DFT results

amorphous Ga-Zn oxide (Ga:Zn = 5:1), Ga atom (bonded to 4 O; to 5 O without the defect; 3.90 Å from the defect) at an O vacancy with one H 2.1 Å away (charge -1; as H on metal; the missing O was bonded to 3 Ga; the metals nearest to the vacant site are Ga at 1.5 Å, Ga at 1.6 Å, Ga at 2.1 Å, Ga at 3.2 Å and Zn at 3.3 Å); DFT-r2SCAN (remark: such values missed their lab check; a learned potential made the glass; metals trap two of the electrons; the sign means little, as η is near 1); ⁷¹Ga QCC (C_Q): -18.4 MHz; ηQ: 0.95
a-InGaZnO (In:Ga:Zn = 1:4:1), Ga atom (bonded to 4 O at 1.82 to 1.93 Å), defect-free quenched configuration #6; DFT-r2SCAN (remark: such values missed their lab check; a learned potential made the glass; the sign means little, as η is near 1); ⁷¹Ga QCC (C_Q): -19.5 MHz; ηQ: 0.94
amorphous In-Ga oxide (In:Ga = 1:1), Ga atom (bonded to 6 O; 3.64 Å from the defect) at interstitial H (charge -1; as a hydroxyl; nearest metals In at 2.4 Å, Ga at 2.6 Å, In at 2.8 Å, Ga at 3.1 Å and Ga at 3.3 Å); HSE06 on r2SCAN geometries (remark: such values missed their lab check; a learned potential made the glass; metals trap two of the electrons, and in HSE06 such forms are almost never as stable as charge +1); ⁷¹Ga QCC (C_Q): -24.0 MHz
amorphous Ga2O3, Ga atom (bonded to 5 O; 3.00 Å from the defect) at an O vacancy holding one H (charge -1; as H on metal; the missing O was bonded to 3 Ga; nearest metals Ga at 2.0 Å, Ga at 2.0 Å, Ga at 2.6 Å, Ga at 2.7 Å and Ga at 3.0 Å); DFT-r2SCAN (remark: such values missed their lab check; a learned potential made the glass; metals trap two of the electrons); ⁷¹Ga QCC (C_Q): 15.8 MHz; ηQ: 0.35
non-crystalline Ga-Zn oxide of metal composition Ga:Zn = 2:1, Ga atom (bonded to 4 O; 3.20 Å from the defect) at an O vacancy with two H 3.4 and 5.8 Å away (charge +2; as one H on metal and a hydroxyl; the missing O was bonded to 2 Ga and 1 Zn; the metals nearest to the vacant site are Ga at 1.7 Å, Ga at 2.0 Å, Zn at 2.2 Å, Ga at 3.3 Å and Zn at 3.4 Å); LAK on r2SCAN geometries (remark: such values missed their lab check; a learned potential made the glass; includes a lasting rearrangement of the glass); ⁷¹Ga QCC (C_Q): 8.5 MHz
non-crystalline In-Ga oxide of metal composition In:Ga = 1:5, Ga atom (bonded to 5 O; 3.41 Å from the defect) at an O vacancy (charge 0; the missing O was bonded to 3 Ga; nearest metals Ga at 1.4 Å, Ga at 1.7 Å, Ga at 2.8 Å, Ga at 3.1 Å and Ga at 3.3 Å); HSE06 on r2SCAN geometries (remark: such values missed their lab check; a learned potential made the glass; includes a lasting rearrangement of the glass); ⁷¹Ga QCC (C_Q): -13.1 MHz
a-InGaZnO (In:Ga:Zn = 2:3:1), Ga atom (bonded to 4 O; 3.51 Å from the defect) at an O vacancy (charge +2; the missing O was bonded to 2 In and 2 Ga; nearest metals Ga at 2.2 Å, In at 2.4 Å, In at 2.5 Å, Ga at 3.0 Å and Ga at 3.3 Å); HSE06 on r2SCAN geometries (remark: such values missed their lab check; a learned potential made the glass); ⁷¹Ga QCC (C_Q): 23.3 MHz
non-crystalline In-Ga oxide of metal composition In:Ga = 1:2, Ga atom (neighbours O at 1.85, 1.85, 1.85 and 1.87 Å; nearest metal Ga at 2.94 Å; 2.57 Å from the defect) at an O vacancy (charge +2; the missing O was bonded to 3 Ga; nearest metals Ga at 2.2 Å, Ga at 2.6 Å, Ga at 2.6 Å, Ga at 3.1 Å and Ga at 3.2 Å); DFT-r2SCAN (remark: such values missed their lab check; a learned potential made the glass; includes a lasting rearrangement of the glass); ⁷¹Ga QCC (C_Q): 22.3 MHz; ηQ: 0.39